Computed values

With r²SCAN, we obtain for a (001)-oriented surface of AlMgSi [Pnma] a work function φ of 3.77 eV. Calculations on Mo on Ag's site in Ag2HgSiTe4 [I-42m] with r2SCAN+rVV10, against HSE06's band edges yield a distance of the deepest charge transition level from the closer band edge of 0.24 eV, a defect emission peak energy of 0.29 eV and a classical capture barrier height in the configuration coordinate diagram of 0.14 eV. Calculations on Sc4GaTe [P4/nmm] with r2SCAN+rVV10 (remark: the magnetic order is undecided) yield a maximum magnetic moment on an individual atom of 0.15 μB, a saturation magnetization of 0.03 T and an absolute spin polarisation at the Fermi level of 18 %. With r²SCAN, we obtain for a (103)-oriented surface of CuYAs2 [P4/nmm] a surface energy of 0.99 J/m². With a search for hops corrected in HSE06 (with a learned potential, which alone relaxed some or all structures), we obtain for Al2MgSiN4 [I-42m] a HSE06 migration barrier of interstitial Cu along the lowest-energy path of 1.195 eV. With r²SCAN, we obtain for Fe4Nb4Si7 [I4/mmm] a net spin moment of 0.00 Bohr magnetons per atom. With r²SCAN, we obtain for a (210)-oriented surface of Ag3Mg5 [I4/mcm] a surface energy of 0.99 J/m². With r2SCAN+D4, we obtain for Te2Se [P3m1] a calculated band gap E_g of 0.58 eV. With HSE06, as a correction to r2SCAN+U+rVV10, we obtain for the (11-22) surface of NaNiIO6 [P312] an ionization potential from the HSE06 hybrid functional of 8.62 eV and an E_vac − E_CBM (HSE06, most stable face) of 5.44 eV. Calculations on SnZn16Ge8Si7N32 [P1] with DD-r2SCANH with spin-orbit coupling yield a calculated band gap E_g of 4.43 eV. With r²SCAN, we obtain for NiLi2O2 [Immm] a bulk modulus of 109 GPa. Calculations on In2Na2GeSe6 [Cc] with G0W0 with spin-orbit coupling yield a calculated band gap E_g of 2.91 eV. Experiment gives it a band gap of 2.47 eV (monoclinic). With r²SCAN, we obtain for Zn3Au [P6_3/mmc] a net spin moment of 0.00 Bohr magnetons per atom. With r2SCAN+rVV10, we obtain for Bi2CdTe4 [R-3m] (no spin) an enthalpy of formation of -0.32 eV atom⁻¹. Calculations on the (110) surface of Nb5Sb4 [I4/m] with RPBE yield a H adsorption energy (RPBE) of 0.18 eV. Calculations on Ir2Ba3O9 [R-3c] with HSE yield a calculated minimum direct band gap of 2.35 eV.